crystal  symmetry  case  functional  average DOS within approximately ±0.2 eV of the Fermi level [states/eV per atom]
V3W5  P4/mmm, no. 123  (110) surface plane, 6.5 Å film  DFT-r2SCAN  1.042
LaYRuPd  F-43m, no. 216  (110) surface plane, 7.4 Å film  vdW-DF3-opt1  0.639
La5As4S  I4/mmm  -  vdW-DF-cx  0.238
SrRu2Ge2  I4/mmm, no. 139  (101) surface plane, 7.9 Å film  WC  0.779